Task: estimate the HSE06 result for ErZrBi (P4/nmm) (at 4.5 GPa) (remark: doubtful).
Answer: DOS within ~0.2 eV of EF 1.168 states/eV per atom

Task: estimate the HSE12s result for Ir3Si2 (P-3m1).
Answer: DOS within ~0.2 eV of EF 0.172 states/eV per atom

Q: What does MS-B86bl give for Ge2SnTe4 (C2/m) (-2.4% biaxial strain in the (001) plane)?
A: The DOS within ~0.2 eV of EF is 0.391 states/eV per atom.

Task: estimate the r²SCAN result for FeNi3 (I4/mmm).
Answer: DOS within ~0.2 eV of EF 0.857 states/eV per atom, mean carrier speed at the Fermi energy 2.799 10⁵ m/s, spin polarisation near the Fermi level -68.04 %, maximum site-projected spin moment 3.136 μ_B and orbital magnetic moment of the most magnetic element 0.053 μ_B
Measurements on FeNi3 (Cu3Au type (L1_2), Pm-3m) find an ordered moment of 2.97 μB (for Fe, 298 K, neutron diffraction and magnetization).

Task: estimate the HSE06 result for SrCuIn3 (I4mm).
Answer: DOS within ~0.2 eV of EF 0.354 states/eV per atom

Q: What does PBEsol give for OsB2 (osmium diboride) (Pmmn) (on the lattice of FeB2)?
A: The DOS within ~0.2 eV of EF is 0.263 states/eV per atom.

Q: What does HSE06 give for InAl2C (P63/mmc) (at 6 GPa)?
A: The DOS within ~0.2 eV of EF is 0.114 states/eV per atom.

Q: What does PBEsol give for Mo4AuGeC2 (P-6m2)?
A: The DOS within ~0.2 eV of EF is 0.569 states/eV per atom, the G_VRH is 83.08 GPa, the polycrystalline Young's modulus (Hill) is 222.9 GPa, the single-crystal elastic constant C11 is 347.1 GPa, the single-crystal elastic constant C12 is 146.2 GPa and the single-crystal elastic constant C13 is 196.9 GPa.

Task: estimate the N12-SX result for NiSi (Pmmn).
Answer: DOS within ~0.2 eV of EF 0.182 states/eV per atom and mean carrier speed at the Fermi energy 8.046 10⁵ m/s

Q: What does PBEsol give for Mg2O3V (P-3m1)?
A: The DOS within ~0.2 eV of EF is 0.286 states/eV per atom.

Q: What does LDA give for P2PbSi (I-42d)?
A: The DOS within ~0.2 eV of EF is 0.029 states/eV per atom.

Q: What does HSE06 give for CoAu7 (Fm-3m) (remark: not the ground state)?
A: The DOS within ~0.2 eV of EF is 0.270 states/eV per atom, the spin polarisation near the Fermi level is 0.03 % and the maximum site-projected spin moment is 2.112 μ_B.

Task: estimate the HSE06 result for tetragonal CuO2Sr (-3.6% biaxial strain in the (100) plane).
Answer: DOS within ~0.2 eV of EF 0.143 states/eV per atom, E_strained − E_unstrained 22.05 meV/atom and average in-plane stress (tensile positive) -8.346 GPa

Q: What does LDA (VWN) give for Tm2O2Se (P-3m1)?
A: The DOS within ~0.2 eV of EF is 4.518 states/eV per atom, the spin polarisation near the Fermi level is -96.24 % and the maximum site-projected spin moment is 1.701 μ_B.

Task: estimate the PBEsol result for Pt5NiGeSi2 (I-4m2).
Answer: DOS within ~0.2 eV of EF 0.314 states/eV per atom

Task: estimate the r²SCAN result for F6NbZn (Fm-3m) (remark: doubtful: the average over energy may be far from the value at the Fermi level itself, and can even change the other way).
Answer: DOS within ~0.2 eV of EF 1.861 states/eV per atom

Task: estimate the r²SCAN result for GaMn2Nb (Fm-3m).
Answer: DOS within ~0.2 eV of EF 0.587 states/eV per atom, mean carrier speed at the Fermi energy 4.147 10⁵ m/s, spin polarisation near the Fermi level 1.19 %, G_VRH 57.23 GPa, polycrystalline Young's modulus (Hill) 146.9 GPa and single-crystal elastic constant C11 148.5 GPa

Q: What does r²SCAN+SOC give for Ag2La4Ru (C2/m) (at 6 GPa)?
A: The DOS within ~0.2 eV of EF is 0.738 states/eV per atom.

Q: What does rVV10 give for Ba2IrO4 (I4/mmm) (+1.6% biaxial strain in the (100) plane)?
A: The DOS within ~0.2 eV of EF is 0.532 states/eV per atom.

Task: estimate the PBEsol result for Mg2CdH6 (Fm-3m) (on the lattice of Mg2FeH6).
Answer: DOS within ~0.2 eV of EF 0.158 states/eV per atom

Task: estimate the SCAN result for BaCrF6 (Fm-3m) (on the lattice of SrCrF6).
Answer: DOS within ~0.2 eV of EF 0.969 states/eV per atom, spin polarisation near the Fermi level 100 % and maximum site-projected spin moment 1.948 μ_B

Q: What does r²SCAN+rVV10 give for CoNb2Zn (P4/mmm)?
A: The DOS within ~0.2 eV of EF is 0.752 states/eV per atom and the mean carrier speed at the Fermi energy is 3.289 10⁵ m/s.

Task: estimate the HSE06 result for Re2SiGe (P21).
Answer: DOS within ~0.2 eV of EF 0.485 states/eV per atom

Task: estimate the PBEsol result for Ca2GaIrO6 (C2/m).
Answer: DOS within ~0.2 eV of EF 0.551 states/eV per atom, spin polarisation near the Fermi level -33.70 % and maximum site-projected spin moment 0.867 μ_B

Task: estimate the optB86b-vdW result for 6R-tantalum diselenide.
Answer: DOS within ~0.2 eV of EF 0.636 states/eV per atom

Task: estimate the SCAN result for FeInMn6O2 (Fm-3m) (-3.6% biaxial strain in the (001) plane).
Answer: DOS within ~0.2 eV of EF 0.492 states/eV per atom, spin polarisation near the Fermi level -39.89 % and maximum site-projected spin moment 3.687 μ_B

Task: estimate the HISS+SOC result for Ta3MoN2 (P3m1) (-3% biaxial strain in the (0001) plane).
Answer: DOS within ~0.2 eV of EF 0.416 states/eV per atom, E_strained − E_unstrained 16.23 meV/atom and average in-plane stress (tensile positive) -8.627 GPa

Q: What does AM05 give for MgCd3O4 (Pmmm) (+3% biaxial strain in the (001) plane)?
A: The DOS within ~0.2 eV of EF is 0.074 states/eV per atom, the E_strained − E_unstrained is 16.41 meV/atom and the average in-plane stress (tensile positive) is 7.054 GPa.

Task: estimate the LDA result for gray As (R-3m) (+4.5% uniaxial strain along [11-20], other dimensions held) (remark: doubtful: the k-mesh, or the interpolation on it, may be too coarse).
Answer: DOS within ~0.2 eV of EF 0.076 states/eV per atom

Q: What does TM give for NbRh2Ru2W (Imm2)?
A: The DOS within ~0.2 eV of EF is 1.302 states/eV per atom.

Task: estimate the PBEsol result for Ag2CuNiO4 (P2/m).
Answer: DOS within ~0.2 eV of EF 0.550 states/eV per atom, spin polarisation near the Fermi level -19.35 % and maximum site-projected spin moment 0.476 μ_B

Task: estimate the LDA result for tetragonal mercury(II) oxide.
Answer: DOS within ~0.2 eV of EF 0.374 states/eV per atom and mean carrier speed at the Fermi energy 3.380 10⁵ m/s